Simulation summary

At the DFT (r2SCAN) level, cubic Mg4SnSiO8 (F-43m) shows a volume of 10.4 Å³ per atom. According to DFT-PBE, Li2SbOF5 (P31) (+1.6% biaxial strain in the (0001) plane) has a volume of 11.8 Å³ per atom.